First-principles data

With HSE, we obtain for monoclinic SrCa<sub>3</sub>Zr<sub>4</sub>N<sub>8</sub> (C2/m, monoclinic) a V/N of 13.4 A^3/atom.